First-principles data

compound, system, method, remark, result
amorphous In-Ga-Zn oxide (In:Ga:Zn = 2:3:1), "O atom (bonded to 1 In, 1 Ga and 2 Zn; 3.56 Å from the defect) at interstitial H (charge +1; as a hydroxyl; nearest metals Ga at 2.4 Å, Zn at 2.8 Å, In at 2.8 Å, In at 3.4 Å and In at 3.5 Å)", r2SCAN, "not checked against measurements; a learned potential made the glass; without the cell's charged background, about 0.2 eV higher per unit of positive charge; with the core hole its sign may differ", "initial-state chemical shift of the O 1s binding energy from its mean in the defect-free film 0.19 eV; O 1s binding energy shift without final-state effects, relative to the same atom in the absence of the defect 0.32 eV"
amorphous In-Ga-Zn oxide (In:Ga:Zn = 2:1:1), "O atom (bonded to 3 In and 1 Ga; 2.75 Å from the defect) at interstitial H (charge -1; as H on metal; nearest metals Zn at 1.5 Å, Ga at 2.1 Å, In at 2.6 Å, In at 3.2 Å and Ga at 3.5 Å)", r2SCAN, "not checked against measurements; a learned potential made the glass; usually not the lowest form at this charge; without the cell's charged background, about 0.2 eV higher per unit of positive charge; with the core hole its sign may differ", "initial-state chemical shift of the O 1s binding energy from its mean in the defect-free film -0.15 eV; O 1s binding energy shift without final-state effects, relative to the same atom in the absence of the defect -0.11 eV"
amorphous InGaZnO4 quenched at 270 K/ps, "O atom (bonded to 2 In and 1 Ga; 2.99 Å from the defect) at interstitial H (charge +1; as a hydroxyl; nearest metals Zn at 2.5 Å, Ga at 2.6 Å, In at 2.6 Å, Zn at 2.9 Å and In at 3.1 Å)", r2SCAN, "not checked against measurements; a learned potential made the glass; without the cell's charged background, about 0.2 eV higher per unit of positive charge; with the core hole its sign may differ", "initial-state chemical shift of the O 1s binding energy from its mean in the defect-free film -0.37 eV; O 1s binding energy shift without final-state effects, relative to the same atom in the absence of the defect 0.10 eV"
a-InGaZnO (In:Ga:Zn = 3:1:1), "O atom (bonded to 4 In; 3.29 Å from the defect) at interstitial H (charge -1; as a hydroxyl; nearest metals In at 2.6 Å, In at 2.6 Å, In at 3.2 Å, Ga at 3.3 Å and Zn at 3.7 Å)", r2SCAN, "not checked against measurements; a learned potential made the glass; metals trap two of the electrons, and in HSE06 such forms are almost never as stable as charge +1; without the cell's charged background, about 0.2 eV higher per unit of positive charge; with the core hole its sign may differ", "initial-state chemical shift of the O 1s binding energy from its mean in the defect-free film -0.19 eV; O 1s binding energy shift without final-state effects, relative to the same atom in the absence of the defect 0.02 eV"
a-InGaZnO (In:Ga:Zn = 1:1:2), "O atom (bonded to 1 In, 1 Ga and 1 Zn; 3.30 Å from the defect) at an O vacancy holding one H (charge -1; as H on metal; the missing O was bonded to 1 In, 1 Ga and 2 Zn; nearest metals Zn at 2.1 Å, In at 2.3 Å, Zn at 2.3 Å, Ga at 2.5 Å and Ga at 3.4 Å)", r2SCAN, "not checked against measurements; a learned potential made the glass; metals trap two of the electrons, and in HSE06 such forms are almost never as stable as charge +1; includes a lasting rearrangement of the glass; without the cell's charged background, about 0.2 eV higher per unit of positive charge; with the core hole its sign may differ", "initial-state chemical shift of the O 1s binding energy from its mean in the defect-free film -0.19 eV; O 1s binding energy shift without final-state effects, relative to the same atom in the absence of the defect 0.07 eV"
amorphous In-Ga-Zn oxide (In:Ga:Zn = 2:2:1), "O atom (bonded to 2 Ga and 1 Zn; 2.83 Å from the defect) at interstitial H (charge +1; as a hydroxyl; nearest metals Ga at 2.4 Å, In at 2.5 Å, Zn at 2.8 Å, Ga at 2.9 Å and In at 3.4 Å)", r2SCAN, "not checked against measurements; a learned potential made the glass; without the cell's charged background, about 0.2 eV higher per unit of positive charge; with the core hole its sign may differ", "initial-state chemical shift of the O 1s binding energy from its mean in the defect-free film 0.14 eV; O 1s binding energy shift without final-state effects, relative to the same atom in the absence of the defect 0.05 eV"
a-InGaZnO (In:Ga:Zn = 3:1:2), "O atom (neighbours Ga at 1.83 Å (which has 5 O), In at 2.09 Å (5 O), In at 2.10 Å (5 O); 3.17 Å from the defect) at an O vacancy holding one H (charge +1; as H on metal; the missing O was bonded to 4 In; nearest metals In at 2.0 Å, In at 2.3 Å, In at 2.4 Å, In at 2.4 Å and In at 3.4 Å)", r2SCAN, "not checked against measurements; a learned potential made the glass; the structure isn't a minimum in HSE06; includes a lasting rearrangement of the glass; without the cell's charged background, about 0.2 eV higher per unit of positive charge; with the core hole its sign may differ", "initial-state chemical shift of the O 1s binding energy from its mean in the defect-free film -0.29 eV; O 1s binding energy shift without final-state effects, relative to the same atom in the absence of the defect -0.38 eV"
amorphous In2O3, "O atom (bonded to 4 In; to 3 In without the defect; 3.79 Å from the defect) at interstitial H (charge -1; as a hydroxyl; nearest metals In at 2.6 Å, In at 2.7 Å, In at 2.8 Å, In at 2.9 Å and In at 2.9 Å)", r2SCAN, "not checked against measurements; a learned potential made the glass; it may ionize in a larger cell; metals trap two of the electrons, and in HSE06 such forms are almost never as stable as charge +1; includes a lasting rearrangement of the glass; without the cell's charged background, about 0.2 eV higher per unit of positive charge; with the core hole its sign may differ", "initial-state chemical shift of the O 1s binding energy from its mean in the defect-free film -0.14 eV; O 1s binding energy shift without final-state effects, relative to the same atom in the absence of the defect 0.17 eV"
a-InGaZnO (In:Ga:Zn = 1:4:1), "O atom (bonded to 3 Ga; 2.74 Å from the defect) at an O vacancy holding two H (charge 0; as two H on metals; the missing O was bonded to 1 In and 2 Ga; nearest metals Ga at 2.1 Å, Ga at 2.4 Å, In at 2.5 Å, Ga at 2.9 Å and Ga at 3.3 Å)", r2SCAN, not checked against measurements; a learned potential made the glass; with the core hole its sign may differ, "initial-state chemical shift of the O 1s binding energy from its mean in the defect-free film -0.66 eV; O 1s binding energy shift without final-state effects, relative to the same atom in the absence of the defect 0.11 eV"
amorphous InZnO_x (In/Zn = 1/2), "O atom (bonded to 2 In and 2 Zn; 2.80 Å from the defect) at an O vacancy holding one H (charge +1; as H on metal; the missing O was bonded to 2 In and 2 Zn; nearest metals Zn at 2.0 Å, Zn at 2.1 Å, In at 2.1 Å, In at 2.4 Å and Zn at 3.4 Å)", r2SCAN, "not checked against measurements; a learned potential made the glass; without the cell's charged background, about 0.2 eV higher per unit of positive charge; with the core hole its sign may differ", "initial-state chemical shift of the O 1s binding energy from its mean in the defect-free film -0.35 eV; O 1s binding energy shift without final-state effects, relative to the same atom in the absence of the defect 0.19 eV"
a-InGaZnO (In:Ga:Zn = 4:2:3), "O atom (bonded to 2 In and 2 Zn; 3.61 Å from the defect) at interstitial H (charge +1; as a hydroxyl; nearest metals Zn at 2.5 Å, Zn at 2.7 Å, Zn at 2.8 Å, In at 2.9 Å and Ga at 3.6 Å)", r2SCAN, "not checked against measurements; a learned potential made the glass; without the cell's charged background, about 0.2 eV higher per unit of positive charge; with the core hole its sign may differ", "initial-state chemical shift of the O 1s binding energy from its mean in the defect-free film 0.38 eV; O 1s binding energy shift without final-state effects, relative to the same atom in the absence of the defect 0.27 eV"
amorphous InZnO_x (In/Zn = 1/5), "O atom (bonded to 4 Zn; 2.78 Å from the defect) at interstitial H (charge -1; as H on metal; nearest metals Zn at 1.6 Å, Zn at 1.7 Å, Zn at 2.4 Å, Zn at 2.6 Å and Zn at 3.1 Å)", r2SCAN, "not checked against measurements; a learned potential made the glass; usually not the lowest form at this charge; without the cell's charged background, about 0.2 eV higher per unit of positive charge; with the core hole its sign may differ", "initial-state chemical shift of the O 1s binding energy from its mean in the defect-free film 0.29 eV; O 1s binding energy shift without final-state effects, relative to the same atom in the absence of the defect -0.06 eV"
amorphous InGaO_x (In/Ga = 3/1), "O atom (bonded to 4 In; 3.55 Å from the defect) at interstitial H (charge +1; as a hydroxyl; nearest metals In at 2.6 Å, In at 2.7 Å, In at 2.8 Å, Ga at 2.9 Å and In at 3.5 Å)", r2SCAN, "not checked against measurements; a learned potential made the glass; without the cell's charged background, about 0.2 eV higher per unit of positive charge; with the core hole its sign may differ", "initial-state chemical shift of the O 1s binding energy from its mean in the defect-free film 0.20 eV; O 1s binding energy shift without final-state effects, relative to the same atom in the absence of the defect 0.33 eV"
amorphous In-Ga-Zn oxide (In:Ga:Zn = 4:1:1), "O atom (bonded to 1 In and 3 Zn; 2.74 Å from the defect) at an O vacancy (charge +2; the missing O was bonded to 1 In, 1 Ga and 2 Zn; nearest metals In at 2.3 Å, Zn at 2.4 Å, Zn at 2.5 Å, Ga at 3.1 Å and Zn at 3.2 Å)", r2SCAN, "not checked against measurements; a learned potential made the glass; includes a lasting rearrangement of the glass; without the cell's charged background, about 0.2 eV higher per unit of positive charge; with the core hole its sign may differ", "initial-state chemical shift of the O 1s binding energy from its mean in the defect-free film 0.48 eV; O 1s binding energy shift without final-state effects, relative to the same atom in the absence of the defect 0.04 eV"
a-InGaZnO (In:Ga:Zn = 1:3:2), "O atom (neighbours Ga at 1.86 Å (which has 4 O), Ga at 1.88 Å (4 O), Ga at 1.89 Å (4 O)), defect-free, melt-quenched sample 4", r2SCAN, not checked against measurements; a learned potential made the glass, initial-state chemical shift of the O 1s binding energy from its mean in the defect-free film 0.76 eV
a-InGaZnO (In:Ga:Zn = 1:1:4), "O atom (bonded to 4 Zn; 3.07 Å from the defect) at an O vacancy holding one H (charge -1; as H on metal; the missing O was bonded to 1 In, 1 Ga and 2 Zn; nearest metals Zn at 1.6 Å, In at 1.6 Å, Zn at 2.1 Å, Zn at 2.4 Å and Ga at 2.9 Å)", r2SCAN, "not checked against measurements; a learned potential made the glass; it may ionize in a larger cell; metals trap two of the electrons, and in HSE06 such forms are almost never as stable as charge +1; without the cell's charged background, about 0.2 eV higher per unit of positive charge; with the core hole its sign may differ", "initial-state chemical shift of the O 1s binding energy from its mean in the defect-free film -0.26 eV; O 1s binding energy shift without final-state effects, relative to the same atom in the absence of the defect -0.01 eV"
amorphous InZnO_x (In/Zn = 1/1), "O atom (neighbours Zn at 1.92 Å (which has 4 O), Zn at 1.92 Å (4 O), In at 2.24 Å (5 O), In at 2.44 Å (6 O)), defect-free, melt-quenched sample 2", r2SCAN, not checked against measurements; a learned potential made the glass, initial-state chemical shift of the O 1s binding energy from its mean in the defect-free film 0.12 eV
amorphous In-Ga oxide (In:Ga = 1:1), "O atom (bonded to 1 In and 2 Ga; 3.80 Å from the defect) at interstitial H (charge -1; as H on metal; nearest metals In at 1.8 Å, Ga at 2.7 Å, In at 2.8 Å, Ga at 2.9 Å and Ga at 3.1 Å)", r2SCAN, "not checked against measurements; a learned potential made the glass; usually not the lowest form at this charge; without the cell's charged background, about 0.2 eV higher per unit of positive charge; with the core hole its sign may differ", "initial-state chemical shift of the O 1s binding energy from its mean in the defect-free film -0.30 eV; O 1s binding energy shift without final-state effects, relative to the same atom in the absence of the defect 0.04 eV"